monoclinic CdSn₃S₄ (C2/m) | rev-vdW-DF2 | volume: 23.9 A^3/atom